formula & symmetry & system & functional & formation energy [eV] \\
\hline
YSb$_3$Te$_6$ & R3m, #160 & V$_\text{Sb}^{0}$ center, Sb-rich & r²SCAN & 1.4 \\
MgZnSi2P4 & I-4 & neutral Zn vacancy, Zn-rich & r²SCAN & 3.7 \\
V$_2$Ga$_4$O$_9$ & C2/m, #12 & v$_\text{V}^{0}$ center, V-rich & r2SCAN+U & 5.8 \\
HfLi$_2$Se$_2$S & Immm, #71 & V$_\text{Se}^{0}$ center, Se-rich & r2SCAN+rVV10 & 3.6 \\
ordered Mg$_{0.8}$Zn$_{0.2}$Se & R3m, #160 & V$_\text{Mg}^{0}$ center, Mg-rich & r²SCAN & 5.5 \\
CdCs$_2$Te$_2$ & Ibam, #72 & V$_\text{Te}^{0}$ center, Te-rich & r2SCAN+rVV10 & 2.8 \\
PdLaSb$_2$ & P4/nmm, #129 & V$_\text{La}^{0}$ center, La-rich & r2SCAN+rVV10 & 4.6 \\
Fe$_2$Ba$_2$OS$_2$F$_2$ & I4/mmm, #139 & V$_\text{Fe}^{0}$ center, Fe-rich & r²SCAN & 0.4 \\
V$_2$TiC$_3$ & C2/m, #12 & v$_\text{C}^{0}$ center, C-rich & r²SCAN & -0.3 \\
La3Pd3Cu2 & Cmcm & neutral Pd vacancy, Pd-rich & r²SCAN & 1.6 \\
BiLiNa & Pmmn, #59 & V$_\text{Bi}^{0}$ center, Bi-rich & r2SCAN+rVV10 & 1.2 \\
Cs4SrSn3Se9 & R3 & neutral Se vacancy, Se-rich & r2SCAN+rVV10 & 1.4 \\
CuGeAsS & R3m, #160 & V$_\text{Cu}^{0}$ center, Cu-rich & r²SCAN & 0.6 \\
ordered InTe$_{0.5}$Se$_{0.5}$ & Pm, #6 & V$_\text{Se}^{0}$ center, Se-rich & r²SCAN & 2.6 \\
La$_2$SbTe$_3$ & P4/nmm, #129 & V$_\text{Te}^{0}$ center, Te-rich & r2SCAN+rVV10 & 0.1 \\
ScGeSe & P4/nmm, #129 & V$_\text{Se}^{0}$ center, Se-rich & r²SCAN & 2.2 \\
HgAs$_2$O$_6$ & P$\bar{3}$1m, #162 & V$_\text{O}^{0}$ center, O-rich & r²SCAN & 3.5 \\
Nb2N3 & Pnma & neutral N vacancy, N-rich & r²SCAN & 0.7 \\
CdBa$_2$As$_2$ & Cmc2$_1$, #36 & V$_\text{Cd}^{0}$ center, Cd-rich & r2SCAN+rVV10 & 2.2 \\
AlNb$_2$C MAX phase & P6$_3$/mmc, #194 & V$_\text{C}^{0}$ center, C-rich & r²SCAN & 2.5 \\
InScSe$_2$ & R$\bar{3}$m, #166 & V$_\text{In}^{0}$ center, In-rich & r²SCAN & -0.5 \\
Pt$_7$Mg$_{12}$Sr$_2$ & P$\bar{6}$, #174 & V$_\text{Mg}^{0}$ center, Mg-rich & r²SCAN & 1.9 \\
Pd$_2$AgSe$_3$ & P$\bar{3}$m1, #164 & V$_\text{Ag}^{0}$ center, Ag-rich & r2SCAN+rVV10 & 0.9 \\
Sn$_7$Ti$_3$O$_{20}$ & Cmmm, #65 & V$_\text{O}^{0}$ center, O-rich & r²SCAN & 4.4 \\